Computed values

- unsupported 8-cation-layer ZrO2 (011) slab cleaved from the monoclinic P21/c phase, 5 H2O(ads) per side per cell, cell area 38 Å²: r²SCAN+rVV10 (remark: not checked against measurements) layer-averaged bond length for cation layer 1 (layer 1 outermost, both faces averaged) 2.146 Å, layer-averaged bond length for cation layer 2 (layer 1 outermost, both faces averaged) 2.137 Å, layer-averaged bond length for cation layer 3 (layer 1 outermost, both faces averaged) 2.140 Å, layer-averaged bond length for cation layer 4 (layer 1 outermost, both faces averaged) 2.137 Å
- Pca2_1 HfO2 (010) slab in vacuum (6 cation layers), c-axis polarization, NH-for-O substitution on both sides of the slab (1 per side, cell area 26 Å²): r²SCAN+rVV10 (remark: not checked against measurements) layer-averaged bond length for cation layer 1 (layer 1 outermost, both faces averaged) 2.093 Å, layer-averaged bond length for cation layer 2 (layer 1 outermost, both faces averaged) 2.106 Å, layer-averaged bond length for cation layer 3 (layer 1 outermost, both faces averaged) 2.131 Å
- Pca2_1 Hf0.5Zr0.5O2 (001) slab in vacuum (6 cation layers), polar along c, alternating Hf/Zr cation planes, 26 Å² surface cell with 2 HCl added per face, faces named after the polarization direction as cut: r²SCAN+rVV10 (remark: not checked against measurements; the film left that phase as it relaxed, and what it became depends on the search) ⟨d_bond⟩ in cation layer 1 from the P+ face 2.219 Å, ⟨d_bond⟩ in cation layer 2 from the P+ face 2.140 Å, ⟨d_bond⟩ in cation layer 3 from the P+ face 2.140 Å, ⟨d_bond⟩ in cation layer 4 from the P+ face 2.140 Å, ⟨d_bond⟩ in cation layer 5 from the P+ face 2.140 Å, ⟨d_bond⟩ in cation layer 6 from the P+ face 2.219 Å